DFT results

O-site N dopant in a-InGaZnO$_{4}$ (3 K/ps quench), charge -1, as a nitride ion, with N bonded to Ga at 1.87 Å, Zn at 1.95 Å, Zn at 1.96 Å, In at 2.16 Å | r2SCAN (remark: a learned potential made the glass) | highest harmonic wavenumber of the defect's atoms, with the host held: 673 cm-1 | Bader charge of that N: -1.55 e